At the rev-vdW-DF2 level, PbC₂O₄ [No. 2] (under biaxial strain of -1% in the (001) plane) shows a maximum distance from C to its first-shell neighbors of 1.276 Å and a perpendicular strain ε_⊥ along the (001) normal of 1.223 %.

According to HSE06@PBE, LiGaAsCl [I212121] (-2% biaxial strain in the (010) plane) has a computed minimum direct band gap of 1.876 eV.

At the PBE level, SiGe [Imm2] (+2% biaxial strain in the (001) plane, other dimensions held) shows a lowest zone-center optical phonon frequency (negative if imaginary) of 63.85 1/cm.

At the PBE level, Zn₃Mg₃P₄ [No. 215] shows an enthalpy of formation of -0.3 eV atom⁻¹.

According to PBE, RuCrCN [No. 160] (in the CrMoCN lattice) has a computed band-gap energy of 0.0 eV.

At the PBEsol level, GaInAl₂O₆ [No. 164] shows a volume per atom of 10 A^3/atom.

At the MACE-MPA-0 (machine-learned potential) level, AlY₃O₆ [No. 146] shows a G_VRH of 68.28 GPa, a VRH Young's modulus of 177.9 GPa, an elastic stiffness coefficient c11 of 277.1 GPa, an elastic stiffness coefficient c12 of 136.6 GPa, an elastic stiffness coefficient c13 of 92.47 GPa and an elastic stiffness coefficient c33 of 194.5 GPa.

According to PBE0@PBE, a sheet of Bi2Te2Se (+0.8% biaxial strain in its plane) has a valence band maximum below the vacuum level of 6.1 eV.